First-principles data

When LuCuO2 (P6_3/mmc) (-0.5% biaxial strain in the (10-10) plane) is calculated with MS0, the atomic volume is 14.5 Å³ per atom. We ran rev-vdW-DF2 on trigonal Se (P3121) (at 4 GPa) and found that its min. optical phonon freq. at Γ (imag. as negative) is 137.9 1/cm, its lattice thermal conductivity (κ_xx + κ_yy + κ_zz)/3 at 300 K is 5.200 W/(m K), its phonon thermal conductivity κ_ph in the plane normal to c at 300 K is 4.092 W/(m K), its κ_ph ∥ c at 300 K is 7.415 W/(m K) and its direction-averaged lattice contribution to the thermal conductivity at 300 K with every element isotopically pure is 5.366 W/(m K). When Se (A8, P3121) at ambient pressure is measured, the thermal conductivity is 4.52 W/(m K) (along c). When Se (gray (trigonal), P3121) at ambient pressure is measured, the thermal conductivity is 1.31 W/(m K) (in the basal plane, 298 K). When Se (hexagonal, P3121) at ambient pressure is measured, the thermal conductivity is 0.02 W/(cm K), or 2 W/(m K) (300 K). We ran rVV10 on HgS (Fm-3m) (on the lattice of PbS) and found that its calculated energy band gap is 0.00 eV. Measurements on unstrained HgS (trigonal) find a band gap of 2.0 eV (approximate value). We ran HSE on Rh6ZnGaSn4 (P6/mmm) and found that its atomic volume is 18.6 Å³ per atom. When Na2LaBiS4 (P2/m) is calculated with GGA-PBEsol, the total (electronic + ionic) dielectric constant is 27.8. When CsLiMgTe2 (C2/m) is calculated with GGA-PBEsol, the bulk modulus K is 20 GPa. We ran PET-OMAD-S (machine-learned potential) on CdCN2 (R-3m) (+2.4% shear strain between [11-20] and [1-100]) (remark: without LO-TO splitting) and found that its ω_max(Γ) is 2032 1/cm. When 1T-PdS2 (P-3m1) is calculated with r²SCAN+D3(BJ), the near-Fermi-level density of states (DOS, window half-width ≈ 0.4 eV) is 0.302 states/eV per atom and the highest Γ-point phonon frequency of the simulation cell is 333.6 1/cm. We ran PET-MAD-S 1.6+D3(BJ) (machine-learned potential) on AsSeCl (P3m1) (remark: without LO-TO splitting) and found that its ω_max(Γ) is 279 1/cm. When CoAgTe4 (P2/m) (at 0.5 GPa) is calculated with r²SCAN, the min. optical phonon freq. at Γ (imag. as negative) is 59.72 1/cm. When BeSnAs2 (I-42d) (on the lattice of BeSnP2) is calculated with r²SCAN, the mean nearest-neighbour distance is 2.269 Å and the average As-site bond length (2 nearest neighbors) is 2.178 Å. When SrNiAgZn2 (Cmcm) is calculated with r²SCAN, the atomic volume is 19.7 Å³ per atom. When TiPdNiAl (F-43m) is calculated with MACE-MPA-0 (machine-learned potential), the longitudinal sound velocity v_l (polycrystalline) is 5.051 km/s, the transverse wave speed c_T in a polycrystalline solid is 1.973 km/s and the Debye temperature (elastic) is 276.0 K. When ordered AlP0.5Sb0.5 (Pmc2_1) (+2.4% uniaxial strain along [001], other dimensions held) is calculated with HISS, the calculated minimum direct band gap is 1.754 eV. We ran PET-OMAD-S (machine-learned potential) on BaTiNb2O8 (P-3m1) (remark: without LO-TO splitting) and found that its ω_max(Γ) is 930 1/cm. We ran HSE on Sn6STe5 (P-3m1) (-3% biaxial strain in the (10-10) plane) and found that its E(ε) − E(0) is 15.23 meV atom⁻¹ and its avg. in-plane stress (+ = tension) is -2.422 GPa. We ran PBEsol+SOC on MgCd2STe2 (P3m1) and found that its bulk modulus K is 43 GPa. We ran r²SCAN+rVV10 on RbScMnCl6 (P312) and found that its net spin moment is 0.56 Bohr magnetons per atom. We ran GGA-PBEsol on WRh2Al (P4/mmm) (remark: doubtful: the average over energy may be far from the value at the Fermi level itself, and can even change the other way) and found that its near-Fermi-level density of states (DOS, window half-width ≈ 0.2 eV) is 0.305 states/eV per atom and its mean Fermi speed is 6.076 10⁵ m/s. When ordered Mg0.5Zn0.5KH3 (Fm-3m) is calculated with r²SCAN+D4, the total (electronic + ionic) dielectric constant is 12.9. We ran GFN1-xTB (tight binding) on 3R-WS2 (R3m) (-2.4% uniaxial strain along [1-100]) (remark: doubtful: it relaxed to a cell whose proportions differ from the given one's by over 8%) and found that its E(ε) − E(0) is 6.339 meV atom⁻¹ and its uniaxial stress σ (positive in tension) is -5.103 GPa. We ran r²SCAN on YSH (P-6m2) (+1.6% biaxial strain in the (11-20) plane) and found that its E(ε) − E(0) is 4.955 meV atom⁻¹ and its avg. in-plane stress (+ = tension) is 3.322 GPa. We ran MACE-MPA-0 (machine-learned potential) on monoclinic NiWO4 (+1.5% biaxial strain in the (010) plane, other dimensions held) (remark: not the ground state) and found that its E(ε) − E(0) is 5.345 meV atom⁻¹ and its avg. in-plane stress (+ = tension) is 4.886 GPa. When MgZnGeSe2S2 (C2) is calculated with GGA-PBEsol, the mean bond length at the S site for 3-fold coordination is 2.353 Å and the mean bond length at the Se site for 3-fold coordination is 2.466 Å. We ran optB86b-vdW on NbNi5 (F-43m) (at 6 GPa) and found that its near-Fermi-level density of states (DOS, window half-width ≈ 0.2 eV) is 0.761 states/eV per atom. When MnNi4 (I4/m) is calculated with GGA-PBEsol, the cell parameter a is 5.532 Å, the c-axis length is 3.518 Å, the volumetric mass density is 8.935 g/cc, the mean nearest-neighbour distance is 2.444 Å and the mean bond length at the Ni site for 12-fold coordination is 2.477 Å. We ran HSE on InGa5As3Sb3 (P3m1) and found that its formation energy is -0.31 eV atom⁻¹. We ran MACE-MPA-0+D3(BJ) (machine-learned potential) on BiTaO4 (I4_1/a) and found that its formation energy is -2.43 eV atom⁻¹. We ran PET-OMat-S (machine-learned potential) on La3AuGa2 (P4/mmm) and found that its min. optical phonon freq. at Γ (imag. as negative) is 48.01 1/cm. When MgRuGa (I4mm) is calculated with GGA-PBEsol, the calculated energy band gap is 0.00 eV. We ran GGA-PBEsol on CuAg (I4_1/amd) and found that its min. optical phonon freq. at Γ (imag. as negative) is 123.2 1/cm, its ρ_ab (phonon-limited, 300 K) is 2.003 μΩ·cm, its ρ_c (phonon-limited, 300 K) is 2.103 μΩ·cm, its λ_e-ph is 0.148 and its electron MFP at 300 K is 38.31 nm. We ran PET-MAD-S 1.6 (machine-learned potential) on Pd6CuAg2Zn3 (P-1) and found that its transverse wave speed c_T in a polycrystalline solid is 1.947 km/s and its Debye temperature (elastic) is 266.7 K.